1. Cu2 P1 S2 Sc1 (space group I4/mmm): PET-OMat-S (machine-learned potential) formation energy -0.5 eV/atom
2. MoSSe (space group P63mc), sheet, 1 layer: LDA (remark: doubtful) hole mass (harmonic mean over directions) 0.681 m_e
3. ordered Mg0.2Zn0.8O (space group Imm2), Fe substituting for Zn (Fe_Zn) (site 2 of 2), 25% Fe doping: GGA-PBEsol lattice constant a 3.177 Å, lattice constant b 16.24 Å, lattice constant c 4.606 Å, mean distance from the doped site to its 4 nearest neighbours 1.988 Å, change in volume per atom 0.328 %
4. NbMo3S3Se2Te3 (space group Pm): PBE+D3(BJ) volume 21 Å³/atom
5. ScGaO3 (space group C2/m), (100) surface, 12.7 Å film: MACE-MPA-0+D3(BJ) (machine-learned potential) surface energy 0.8 J/m2
6. Ge1 N4 Si1 Sn1 (space group P21/m): vdW-DF calculated widest gap near the Fermi level 2.071 eV, calculated gap between filled and empty levels 2.071 eV
7. fluorite cadmium fluoride(110) surface, film thickness 11.2 Å: LDA surface energy 0.7 J/m2
8. O1 Pd2 Zr4 (space group Fd-3m), neutral H interstitial (H_i), 28-site supercell, all Δμ = 0 relative to the elemental phases: GGA-PBEsol formation energy -0.5 eV